Rb2Mg2PSb (P4mm) by PET-OMat-S (machine-learned potential) → Voigt–Reuss–Hill shear modulus 14.69 GPa, E_Hill 35.80 GPa, second-order elastic constant C11 53.54 GPa, second-order elastic constant C12 8.67 GPa, second-order elastic constant C13 11.91 GPa, second-order elastic constant C33 26.86 GPa
GaAl3N3P (No. 38) by r2SCAN meta-GGA → Voigt–Reuss–Hill shear modulus 91.57 GPa, E_Hill 229.9 GPa, νH 0.256, empirically predicted hardness HV 13.83 GPa, longitudinal sound speed in the polycrystalline material 8.752 km/s, shear sound speed (polycrystalline) 5.016 km/s
Ga2S3 (No. 44), under biaxial strain of +1% in the (001) plane, other dimensions fixed by GW (G₀W₀@r2SCAN) → computed minimum vertical band gap 3.155 eV; vs measured: unstrained Ga2S3 (Cc): band gap 2.8 eV
Ta8AlGaGe2 (No. 89), +1.2% isotropic strain within the (001) plane by DFT (PBEsol) → average volume per atom 16.8 Å3/atom
AlAsO4 (F-43m) by r2SCAN-L → computed minimum vertical band gap 4.292 eV
NaAgZnSiTe4 (I-4) by r2SCAN+D4 (remark: doubtful) → directionally averaged hole effective mass (harmonic mean) 0.335 m_0
La5AgS8 (No. 216) by PET-MAD-S 1.6 (machine-learned potential) (remark: without LO-TO splitting) → highest-frequency Γ mode without LO–TO splitting 321 cm^-1
SnGeSi2O8 (Immm) by DFT-LDA → electron effective mass m* 0.33 m_0
CsMgAs (C2/m) by TASK → electron effective mass m* 0.29 m_0
BaIn2 (No. 74), +1.5% isotropic strain within the (001) plane by HSE06 hybrid DFT → frequency of the lowest Γ-point optical mode (negative values denote imaginary frequencies) 59.65 cm^-1
GeSi8C (No. 160), under biaxial strain of +1.5% in the (10-10) plane, other dimensions fixed by HSE06 hybrid DFT → elastic strain energy 6.497 meV per atom, mean in-plane normal stress in the tension-positive convention 3.681 GPa
HfZrS4 (No. 10) by HSE06+D3 → computed E_gap 1.81 eV
MnCo5 (No. 189) by MEAM (force field) → incompressibility 191 GPa
AgInS2 (P3m1) by PET-OMAD-S (machine-learned potential) (remark: without LO-TO splitting) → highest-frequency Γ mode without LO–TO splitting 337 cm^-1
KRuSe2 (No. 160) by DFT (PBEsol) → second-order elastic constant C13 36.78 GPa, second-order elastic constant C33 75.76 GPa, second-order elastic constant C44 27.83 GPa, νH 0.309, longitudinal sound speed in the polycrystalline material 4.090 km/s, shear sound speed (polycrystalline) 2.150 km/s
LaYV2O8 (I-4) by HSE06 hybrid DFT → average volume per atom 12.6 Å3/atom